Simulation summary

r2SCAN+U gives Rb16NiFe15F48 (Fmmm) a formation energy of -2.8 eV/atom.
HSE06+D3 gives Cu<sub>3</sub>SiSe<sub>4</sub> (I-42m) a formation energy of -0.3 eV/atom.
DFT-r2SCAN gives Cu<sub>2</sub>NiF<sub>9</sub> (P321) a formation energy of -1.7 eV/atom.
DFT-r2SCAN gives La<sub>8</sub>Bi<sub>3</sub>Sb<sub>3</sub> (C2) a formation energy of -1.2 eV/atom.
DFT-r2SCAN predicts that BaBS<sub>3</sub> (P1) has a formation energy of -1.3 eV/atom.
DFT-r2SCAN predicts that Ti<sub>8</sub>Mo<sub>2</sub>Rh (C2/m) has a formation energy of -0.2 eV/atom.
DFT-r2SCAN predicts that Rb2ZnSnS4 (I-4) has a formation energy of -1.1 eV/atom.
DFT-r2SCAN predicts that MoSi<sub>15</sub>(CN<sub>2</sub>)<sub>8</sub>N<sub>16</sub> (P1) has a formation energy of -0.7 eV/atom.
r2SCAN+rVV10 predicts that Ag<sub>4</sub>Sn<sub>3</sub>Se<sub>8</sub> (P4<sub>1</sub>32) has a formation energy of -0.3 eV/atom.
DFT-HSE06 predicts that BaYAgSe<sub>3</sub> (Cmcm) has a formation energy of -1.8 eV/atom.
DFT-r2SCAN gives Zn<sub>2</sub>BeO<sub>3</sub> (Cmc2<sub>1</sub>) a formation energy of -2.1 eV/atom.
HSE06+D3 gives rock-salt magnesium monosulfide a formation energy of -1.7 eV/atom. In experiments on MgS (Fm-3m), the formation enthalpy is -345.7 kJ/mol, or -1.791 eV/atom (niningerite, 298.15 K).
DFT-r2SCAN predicts that TaNb<sub>3</sub>Se<sub>2</sub> (C2/m) has a formation energy of -0.6 eV/atom.
optB86b-vdW gives WSe<sub>11</sub>F<sub>72</sub> (P-3) a formation energy of -1.8 eV/atom.
DFT-r2SCAN gives Ba<sub>8</sub>AgTa<sub>7</sub>O<sub>16</sub>N<sub>8</sub> (P4mm) a formation energy of -2.3 eV/atom.
r2SCAN+rVV10 gives Cu2GeSe2S (Imm2) a formation energy of -0.3 eV/atom.
DFT-r2SCAN predicts that Zn<sub>24</sub>V<sub>15</sub>SbO<sub>64</sub> (Cm) has a formation energy of -2.1 eV/atom.
r2SCAN+D4 gives AgAlP<sub>2</sub>S<sub>6</sub> (C2) a formation energy of -0.5 eV/atom.
DFT-r2SCAN predicts that Ca<sub>3</sub>Ir<sub>4</sub>Si<sub>4</sub> (I-43m) has a formation energy of -1.0 eV/atom.
DFT-r2SCAN predicts that Pd<sub>2</sub>Se<sub>3</sub> (Pmmn) has a formation energy of -0.3 eV/atom.
DFT-r2SCAN gives IrPt (R-3m) a formation energy of 0.1 eV/atom.
DFT-r2SCAN gives Zr6ZnTe2 (P-62m) a formation energy of -0.6 eV/atom.
r2SCAN+rVV10 gives CsBiCl4 (C2/c) a formation energy of -1.6 eV/atom.
DFT-r2SCAN gives LaAu<sub>4</sub>In<sub>2</sub> (I4/mmm) a formation energy of -0.6 eV/atom.